[r2SCAN+rVV10] Ti2RuBeP2 (Pmc21): calculated band gap = 0.0 eV
[r2SCAN+rVV10] SbBrCl2 (Pnma): calculated band gap = 3.7 eV
[r2SCAN meta-GGA] Nb2CrB6 (P6/mmm), no spin: calculated band gap = 0.0 eV
[HSE06 hybrid DFT] T′-La2PdO4 (I4/mmm): calculated band gap = 0.6 eV